Calculations on a C dangling bond (backed by three C, a C on a Si site of the top layer) with added OH near the interface of SiO2 on the polar faces of 4H-SiC (model 4) (depth 1.1 Å in the 4H-SiC, SiO2 on Si-face (0001), interface 1) with HISS (remark: one site in one model; shallow levels aren't counted; a lower structure may be missing) yield a stable charge across the gap of 4H-SiC of 0.00 e.